Task: estimate the r2SCAN+rVV10 result for the reaction MoF6 → MoF5* + F* at a full inhibitor layer of bis(dimethylamino)dimethylsilane (bound by SiMe2(NMe2)2 + H* → SiC4H12N* + C2H7N; 2.1 per nm²), less one molecule per cell, on amorphous SiO2 surface with an OH density of 4.1 nm⁻² (supercell area of 1.45 nm²) (remark: not checked against measurements; its electronic state is in doubt; one patch of a glass that a learned potential made; the reference layer relaxed to a lower form; the slab has a lower form).
Answer: energy barrier with respect to the adsorbed state 1.63 eV

Task: estimate the rev-vdW-DF2//r2SCAN+rVV10 result for the etch step (*Si)(*SiH)SiF2 + HCl(g) → (*SiH)SiClF2 + *SiH (HCl breaking the Si-Si back bond; once the site has reacted with 1 HF) on Si(110):H (1 H per top Si) (in-plane cell area of 1.25 nm²) (remark: r2SCAN+rVV10 missed its lab check on barriers).
Answer: reaction barrier measured from the adsorbed initial state 1.76 eV, TS energy relative to isolated reactants 1.53 eV and reverse barrier height 2.93 eV